Calculated properties

Ge2NbO6Zr in P4/mmm, no. 123; PBEsol; mean atomic volume: 13 Å3/atom
IrRu2Co in P-6m2; PBEsol; density of states N(E) averaged over approximately EF ± 0.2 eV: 0.953 states/eV per atom; spin polarization P close to the Fermi level: 1.61 %; largest atomic spin magnetic moment: 1.093 Bohr magnetons; direction-averaged Drude plasma frequency: 6.754 eV; ωp (basal plane): 7.152 eV; intraband plasma energy for polarisation parallel to the c axis: 5.875 eV
Ge5Si3 in Pmm2, no. 25, uniaxial [100] strain of -0.75%; HSE06@PBE (remark: doubtful: the k-points may have missed a band edge, or a crossing of bands); calculated VBM–CBM gap: 1.0 eV
CuIr4Pd in P4/mmm, no. 123; PBEsol; density of states N(E) averaged over approximately EF ± 0.2 eV: 1.418 states/eV per atom
CdZnO2 in P3m1, +2% biaxial strain in the (0001) plane, other dimensions held; PBE (remark: without LO-TO splitting); maximum zone-center phonon frequency (no LO-TO splitting): 481 cm-1
AgBiClP in Pmn2_1, no. 31, uniaxial [100] strain of +1.5%; PBE+D3(BJ); unit cell dimension a: 4.129 Å; b lattice parameter: 10.68 Å; unit-cell edge length c: 4.223 Å; mass per unit volume: 6.837 g/cc; average nearest-neighbor distance: 2.555 Å; smallest first-neighbour distance of bismuth: 2.725 Å
AlMo6Ti in Pm-3, no. 200, uniaxial [111] strain of -3%; EAM (force field); strain energy: 10.74 meV per atom; uniaxial tensile stress (negative in compression): -6.797 GPa
ScTe in Fm-3m, no. 225; r2SCAN; formation energy from the elements: -1.3 eV per atom
α-MoNa2O4, ε_biax = -1% in the (001) plane; HSE06@PBE; calculated VBM–CBM gap: 6.3 eV; vs measured: unstrained MoNa2O4 (Fd-3m): optical gap = 4.57 eV (absorption edge from [F(R)hv]^2 plot, UV-Vis diffuse reflectance)
B2 CuPd in Pm-3m; PBE; K0: 152 GPa
GaGe2SbTe5 in P3m1, no. 156, ordered P3m1 structure with 10% unlike-atom pairs; PBE; calculated VBM–CBM gap: 0.0 eV
Cd5Se4Te in Imm2, no. 44; Stillinger-Weber (force field); G_VRH: 28.11 GPa; Hill Young's modulus EH: 71.19 GPa; νH: 0.266; vL (polycrystal): 3.906 km s⁻¹; polycrystalline transverse sound velocity: 2.204 km s⁻¹; θD from elastic constants: 238.0 K